* orthorhombic perovskite ScVO3, gap: HSE06, wavelength: 589, thickness: 500: r²SCAN with independent particles and HSE06's gap, at 589 nm index of refraction at λ = 589 nm (if hν is below the direct bandgap) 2.79, refractive-index anisotropy Δn at 589 nm (when below the direct energy gap) 1.000
* Ba2Cd3O5 in C2/m, gap: HSE06, wavelength: 589, thickness: 500: r²SCAN with independent particles and HSE06's gap, at 589 nm index of refraction at λ = 589 nm (if hν is below the direct bandgap) 2.21, refractive-index anisotropy Δn at 589 nm (when below the direct energy gap) 0.042
* pyrope (Mg3Al2Si3O12), gap: HSE06, wavelength: 589, thickness: 500: r²SCAN with independent particles and HSE06's gap, at 589 nm index of refraction at λ = 589 nm (if hν is below the direct bandgap) 1.69, refractive-index anisotropy Δn at 589 nm (when below the direct energy gap) 0.000
* KTl3Cr2V2Cl10F2 in P1, #1, gap: HSE06, wavelength: 589, thickness: 500: r²SCAN with independent particles and HSE06's gap, at 589 nm index of refraction at λ = 589 nm (if hν is below the direct bandgap) 1.87, refractive-index anisotropy Δn at 589 nm (when below the direct energy gap) 0.081
* Mg11As4Se5 in I-4m2, #119, gap: HSE06, wavelength: 589, thickness: 500: r²SCAN with independent particles and HSE06's gap, at 589 nm index of refraction at λ = 589 nm (if hν is below the direct bandgap) 2.57, refractive-index anisotropy Δn at 589 nm (when below the direct energy gap) 0.040